Bi2Sb4Te9 (space group P1), Br substituting for Te (site 3 of 9), 1 in 18 | PBE+D3(BJ) | ΔE<sub>sub</sub> -0.40 eV
cobalt monophosphide(100) (space group Pnma), 10.0 Å thick film | PBE | workfunction 5.11 eV